Simulation summary

gallium zinc oxide (amorphous, 2 Ga per 1 Zn), O atom (bonded to 1 Ga and 2 Zn; 3.52 Å from the defect) at interstitial H (charge -1; as H on metal; nearest metals Zn at 1.6 Å, Ga at 1.8 Å, Ga at 2.9 Å, Zn at 3.1 Å and Zn at 3.2 Å); LAK on r²SCAN geometries (remark: such values missed their lab check; a learned potential made the glass; usually not the lowest form at this charge); ¹⁷O C_Q: 4.10 MHz
indium gallium oxide (amorphous, 2 In per 1 Ga), O atom (bonded to 1 In and 2 Ga; 2.56 Å from the defect) at an O vacancy holding two H (charge 0; as two H on metals; the missing O was bonded to 4 In; nearest metals In at 2.2 Å, In at 2.2 Å, In at 2.3 Å, In at 2.4 Å and Ga at 3.7 Å); r2SCAN meta-GGA (remark: such values missed their lab check; a learned potential made the glass); ¹⁷O C_Q: 5.20 MHz; quadrupolar asymmetry parameter ηQ: 0.27